First-principles data

monoclinic V₂Cr₂C₃ (C2/m, monoclinic), (311̄) surface, non-spin-polarized by PBEsol → surface energy 2.09 J/m2
CuPd5Se8 (C2/m), slab: large by RPBE (remark: +0.97 eV on another face) → adsorption energy of OH by RPBE 1.18 eV
monoclinic Sr₂₃SnNb₄O₃₂ (Cm, monoclinic) by r²SCAN → largest atomic moment 0.42 μB, magnetisation 0.00 T, lead of parallel spins over the best other order -6 meV per magnetic atom
Mn2Al5 (P63/mmc) by r²SCAN → density 3.97 g/cm³, energy above competing phases 12 meV/atom, cohesive energy 3.72 eV/atom, states at Fermi level 0.28 per eV per atom